First-principles data

Crystal & Symmetry & System & Theory & Remark & Result \\
\hline
monoclinic HfO2 & P21/c & Br on O's site, charge 0, spin 1/2, on the O site with 3 Hf at a mean 2.08 Å, about C1 symmetry, nucleus: O with 4 Hf at 2.12 to 2.21 Å, 2.12 Å from the atom with the most spin & HSE06 & - & ¹⁷O isotropic hyperfine coupling constant 0.19 MHz; ¹⁷O anisotropic HFCC A_aniso (A∥ = A_iso + 2A_aniso) -3.04 MHz; ¹⁷O quadrupolar coupling constant CQ -1.06 MHz; electric field gradient asymmetry parameter 0.80; integrated spin magnetization in the atom's Voronoi volume 0.042 electrons; site-projected net spin of p character (PAW sphere) 0.004 electrons \\
H3O⁺-promoted hydrolysis of the Ge–O bond of the SiGe oxide model cluster Ge(OH)3-OSiH3 in water & - & 2 additional explicit water molecules, 1 M etchant, associative mechanism & ωB97M-V/C-PCM//B3LYP-D4 & this method missed its lab check; in ωB97M-V/SMD it lies below a neighboring minimum, so is no barrier from that side; probably too high, as the hydronium must stay beside the bond & first transition-state free energy with respect to infinitely separated reactants (germanium–oxygen bond formation and hydrogen transfer, 25 °C) 37.2 kJ mol⁻¹ \\
clean Rh(111) surface & - & Cl atom (in Cl3W; bonded to W, and to 2 Rh of the surface) of the adsorbed product of the step WCl4* → WCl3* + Cl* (earlier: WCl5 dissociates at its bond to Cl), adsorption density 1.01 nm⁻² & r2SCAN on r2SCAN+rVV10 geometries & the product may have lower forms & Bader atomic charge q(Cl) in the electronic ground state -0.46 e; Bader charge on Cl in the core-hole state, including the charge of the hole -0.04 e; extra electrons in the adsorbate's Bader volumes with the core hole relative to the ground state (overestimate of charge transfer) 0.74 \\
3C-SiC & F-43m & Fe on Si's site, 3C polytype, charge +1, spin 1/2, about D2d symmetry, nucleus: Si with 4 C at 1.88 to 1.89 Å, 4.36 Å from the atom with the most spin, mean of 2 alike & HSE06 & the ground state is unsure; may be spin-contaminated & integrated spin magnetization in the atom's Voronoi volume 0.000 electrons \\
monoclinic zirconium oxide & - & Si replacing Zr next to Y replacing Zr, charge 0, spin 1/2, about C1 symmetry, nucleus: O with 3 Zr at 2.12 to 2.27 Å and 1 O at 2.18 Å, with the most spin & HSE06 & a lower, rearranged state exists & ¹⁷O isotropic hyperfine coupling constant -38.5 MHz; ¹⁷O anisotropic HFCC A_aniso (A∥ = A_iso + 2A_aniso) -98.4 MHz; ¹⁷O quadrupolar coupling constant CQ -10.1 MHz; electric field gradient asymmetry parameter 0.11; integrated spin magnetization in the atom's Voronoi volume 0.624 electrons; PAW-sphere s spin population of the atom 0.009 electrons \\
a single Ti adatom on α-cristobalite SiO2(101) with 2.4 OSiMe3 and 2.4 OH per nm² & - & unreacted with the surface & HSE06+D3(BJ)//r2SCAN+rVV10 & the same calculation in r2SCAN+rVV10 missed its lab check; may include a change of the surface itself; an atom lies within the surface & adsorption energy relative to the isolated gas-phase atom (positive = exothermic) 0.59 eV \\
initially bare cubic TaN(100), then modified (added O: 2.6 per nm²) & - & recoil ejection of O from the surface, PKA: outermost O with 1 O–Ta bond to the surface, direction: outward normal, cell: 0.77 nm², temperature: 0 K & r2SCAN molecular dynamics & not checked against measurements; r2SCAN probably overstates the slab's magnetism & residual outward Ek of escaped O (est., E_recoil = 9.244 eV) 0.31 eV; residual outward Ek of escaped O (est., E_recoil = 12.38 eV) 3.53 eV \\
tetragonal (P42/nmc) phase of Hf0.25Zr0.75O2 doped with Sr on 6.25% of cation sites, with 3.12% of the O sites vacant for charge compensation & - & unstressed, disorder represented by a single Zr23Hf7Sr2O62 quasirandom cell & HSE06 & not checked against measurements; the tetragonal cell is distorted, and is tetragonal only on average; nearer to cubic than to tetragonal & mean optical dielectric constant 4.55 \\
amorphous Ga2O3 & - & O atom (bonded to 3 Ga; 2.55 Å from the defect) at interstitial H (charge +1; as a hydroxyl; nearest metals Ga at 2.4 Å, Ga at 2.7 Å, Ga at 3.1 Å, Ga at 3.3 Å and Ga at 3.3 Å) & LAK on r2SCAN geometries & such values missed their lab check; a learned potential made the glass & nuclear quadrupole coupling constant C_Q of ¹⁷O 3.49 MHz \\
aqueous reaction of H3PO4 with SiF3–N(SiH3)2 (a molecular model of silicon nitride) to cleave the Si–N linkage & - & 4 additional explicit water molecules, 1 M etchant, associative mechanism & ωB97M-V/SMD//B3LYP-D4 & this method missed its lab check; ωB97M-V's Si-N barriers are far below those from measured etch rates & ΔE‡_elec(gas) contribution to ΔG‡ (25 °C) -45.8 kJ mol⁻¹; solvation contribution to the Gibbs free energy of activation (implicit solvent, 25 °C) 20.2 kJ mol⁻¹; ΔZPVE term in ΔG‡ (25 °C) 0.4 kJ mol⁻¹; ΔH‡_thermal (25 °C, excl. ZPE) -1.8 kJ mol⁻¹; entropic contribution (−TΔS‡) to the Gibbs free energy of activation at 25 °C 62.3 kJ mol⁻¹ \\
aqueous-phase oxidation of InCl2(H2O)-AsH2 (a model cluster for InAs) with H2O2 at the In-As bond & - & microsolvated by 3 additional waters, etchant at 1 mol L⁻¹, alternative to the lowest-energy path found, oxidation in a single step & LC-ωPBE-D3(BJ)/SMD//B3LYP-D4 & this method missed its lab check; a closed shell was kept, though an open one is lower; the metal has fewer neighbors than in many solids, so may react far more easily than its film; the metal may hold too few waters; ωB97M-V's barriers on metals are below measured ones & overall free-energy barrier ΔG‡ (25 °C, largest climb from the reactants or any earlier minimum) 157.7 kJ mol⁻¹ \\
α-Al2O3 & R-3c & C on O's site next to Si on Al's site, charge 0, spin 1/2, about C1 symmetry, nucleus: O with 4 Al at 1.85 to 1.97 Å, 2.74 Å from the atom with the most spin & r2SCAN on HSE06 geometries & - & ¹⁷O quadrupolar coupling constant CQ 2.20 MHz; integrated spin magnetization in the atom's Voronoi volume 0.037 electrons \\
c-indium sesquioxide & - & Tc replacing In, In site with 6 O ligands, mean bond length 2.19 Å, net spin moment 1 μB when the charge is +3 and 2 μB when it is +2 & HISS & such barriers missed their lab check, and real ones can be far lower & classical electron capture barrier at charge +3 from the configuration coordinate diagram 0.42 eV; Marcus electron-capture barrier, q = +3 0.46 eV \\
bare Si0.5Ge0.5(100) with buckled dimers (p(2×2)) & - & etch step (*Ge)(*GeF)(*Si)SiF → (*Ge)(*Si)SiF2 + *Ge (F moving from its neighbour; once the site has reacted with 1 F2), 1.22 nm² slab model & HSE06-D3(BJ)//r2SCAN+rVV10 & its k-points omit Γ, so the gap may be too wide; one random arrangement of the alloy & calculated thin-slab energy gap before the reaction step, taking surface states into account 1.04 eV; slab valence band maximum (VBM) including surface states, relative to vacuum, before reaction -5.90 eV; slab conduction band minimum (CBM) including surface states, relative to vacuum, before reaction -4.86 eV; calculated thin-slab energy gap at the reaction saddle point, taking surface states into account 1.07 eV; calculated post-reaction thin-slab bandgap (products adsorbed, surface states included) 1.06 eV \\
bare β-Si3N4 (0001) surface & - & As atom (bonded to 3 H, and to Si of the surface) of intact adsorbed AsH3, adsorption density 0.67 nm⁻² & HSE06 ΔSCF on r2SCAN+rVV10 geometries & its lab check passed, but had no case like this; the surface is metastable, as it has a lower form; its calibration, in a metal, may not carry over; at best metastable, as a reacted form is lower & BE(As 3d5/2) relative to E_vac of the surface prior to adsorption (single-line experimental calibration) 49.32 eV \\
indium monophosphide & - & Cd replacing In next to a P-on-In antisite, most stable configuration of each charge state & r²SCAN & - & algebraically smallest eigenvalue of Pij, the elastic dipole tensor, in the 0 charge state (positive if the crystal expands) -8.0 eV; intermediate principal elastic dipole component, charge 0 (sign convention: positive = expansive) -7.2 eV; largest principal value of the elastic dipole tensor in charge state 0 (positive for lattice expansion) 0.1 eV \\